Rb4MnBr6 [R-3c], neutral O interstitial, 44-atom cell by HSE06 -> computed maximum bandgap in the neighbourhood of the Fermi energy 4.007 eV, computed energy separation between the highest filled and lowest empty states 4.007 eV, net magnetic moment of the simulation cell (spin only) 20 Bohr magnetons, largest atomic spin magnetic moment 4.689 Bohr magnetons
Mg3S4Te2Zn3 [P3m1], Br dopant on a S site (site 2 of 4), 1 out of 12 by MS2 -> computed maximum bandgap in the neighbourhood of the Fermi energy 0.742 eV, computed energy separation between the highest filled and lowest empty states 0.000 eV
As3In4Sb [I-42m], neutral As-site vacancy (site 1 of 2), 32-atom supercell by HSE06 -> computed maximum bandgap in the neighbourhood of the Fermi energy 0.371 eV, computed energy separation between the highest filled and lowest empty states 0.000 eV
Cd3Mg2STe4 [Cm] by DD-PBE0 -> computed maximum bandgap in the neighbourhood of the Fermi energy 1.728 eV, computed energy separation between the highest filled and lowest empty states 1.728 eV
BeCl4Cu2 [I-42m], neutral native Cu interstitial, 35-atom supercell by PBEsol -> computed maximum bandgap in the neighbourhood of the Fermi energy 1.143 eV, computed energy separation between the highest filled and lowest empty states 0.000 eV
CuO7P2Zn [C2], neutral P-site vacancy, 33-atom supercell by PBEsol -> computed maximum bandgap in the neighbourhood of the Fermi energy 2.741 eV, computed energy separation between the highest filled and lowest empty states 0.047 eV
MoS6Se2W3 [P-6m2] by TPSSh -> computed maximum bandgap in the neighbourhood of the Fermi energy 0.632 eV, computed energy separation between the highest filled and lowest empty states 0.632 eV
F2NbS2 [P-1] by PBEsol0 -> computed maximum bandgap in the neighbourhood of the Fermi energy 3.358 eV, computed energy separation between the highest filled and lowest empty states 3.358 eV